First-principles data

Si-I, Si_i, charge -1, spin 1/2, about C2v symmetry, nucleus: Si with 4 Si at 2.35 to 2.37 Å, 5.25 Å from the atom with the most spin, mean of 4 alike | r2SCAN on HSE06 geometries (remark: probably depends on the cell's size; sensitive to the k-mesh; rough, as it's sensitive to the k-mesh; the isotropic part lacks core polarization) | ²⁹Si isotropic hf coupling (Axx + Ayy + Azz)/3 -4.84 MHz | anisotropic HF interaction constant b for ²⁹Si (defined by A∥ = a + 2b) -1.55 MHz